Simulation summary

## In4As3N (space group Pm-3m, No. 221)
DFT (PBE) results
remark: doubtful: it includes the strain energy of another functional's geometry
ΔH_mix relative to InN (Fm-3m) and InAs (Fm-3m): 255.9 meV atom⁻¹

## In4AsN3 (space group Pm-3m)
DFT (PBEsol) results
remark: doubtful: the cell and its end members may not have kept one structure
ΔH_mix relative to InN (Fm-3m) and InAs (Fm-3m): 399.0 meV atom⁻¹